{"compound": "Ge4S5O3", "space_group": "P1", "method": "r2SCAN", "εs": 7.9}
{"compound": "Rb2YScSe4", "space_group": "P2/m", "system": "+1.2% uniaxial strain along [001]", "method": "r2SCAN", "εs": 13.1}
{"compound": "SrO", "space_group": "F-43m", "system": "at the lattice parameters of BaO", "method": "LDA", "εs": 8.7, "experiment": "unstrained SrO (cubic, Fm-3m): static permittivity = 13.3"}
{"compound": "SnGeSiO6", "space_group": "P312", "system": "-1.5% (0001) biaxial strain", "method": "PBEsol", "εs": 12.0}
{"compound": "BeZn2Se3", "space_group": "Imm2", "system": "at the lattice parameters of BeZn2S3", "method": "PBEsol", "εs": 8.4}
{"compound": "CsLiZnS2", "space_group": "C2/c", "method": "PBEsol", "εs": 9.7}
{"compound": "CsTiO6I", "space_group": "P312", "system": "-1% biaxial strain in the (0001) plane", "method": "r2SCAN", "εs": 9.3}
{"compound": "NaLi2AcP2", "space_group": "P-3m1", "system": "-4.5% biaxial strain in the (0001) plane, other dimensions held", "method": "PBEsol", "remark": "doubtful", "εs": 23.9}
{"compound": "SrSeO4", "space_group": "I41/a", "system": "-2.25% (001) biaxial strain", "method": "r2SCAN", "εs": 9.3}
{"compound": "RbSc2F7", "space_group": "Cmmm", "method": "r2SCAN+D3(BJ)-ATM", "εs": 8.4}
{"compound": "LaGaSe2", "space_group": "P21/m", "method": "r2SCAN", "εs": 30.4}
{"compound": "Cs2PdH6", "space_group": "Fm-3m", "method": "PBEsol", "εs": 6.0}
{"compound": "Li7TaO6", "space_group": "R3", "system": "+1.2% (0001) biaxial strain", "method": "r2SCAN", "εs": 12.7}
{"compound": "Ba2ZnO2Cl2", "space_group": "C2/m", "method": "PBEsol", "εs": 12.3}
{"compound": "Na2CuGaF6", "space_group": "C2/m", "method": "PBEsol", "εs": 5.0}
{"compound": "Sb2SeSTe", "space_group": "Cc", "method": "PBEsol", "remark": "doubtful", "εs": 43.4}
{"compound": "RaSnF6", "space_group": "R-3", "system": "at 12 GPa", "method": "r2SCAN+D3(BJ)", "εs": 6.6}
{"compound": "SiO2", "space_group": "Ibam", "system": "-1.2% (010) biaxial strain", "method": "r2SCAN", "εs": 4.4, "experiment": "unstrained SiO2 (amorphous, vitreous silica): static permittivity = 4"}
{"compound": "zinc-blende CdS", "space_group": "F-43m", "system": "+2.4% uniaxial strain along [111], other dimensions held", "method": "LDA", "remark": "doubtful", "εs": 10.1, "experiment": "unstrained CdS (P63mc): static permittivity = 8.7 (300 K)"}
{"compound": "AlInGa4P2As4", "space_group": "C222", "method": "PBEsol", "remark": "doubtful", "εs": 14.4}
{"compound": "Li2ZnSiSe2S2", "space_group": "C2", "method": "r2SCAN", "εs": 7.5}
{"compound": "CsNa2BiBr6", "space_group": "R3", "system": "+1.2% (0001) biaxial strain", "method": "r2SCAN", "εs": 8.5}
{"compound": "Y3TaO7", "space_group": "C2221", "method": "r2SCAN", "εs": 22.7}
{"compound": "MgMoN2", "space_group": "P63/mmc", "system": "+4.5% (10-10) biaxial strain, out-of-plane dimension fixed", "method": "r2SCAN", "εs": 18.2}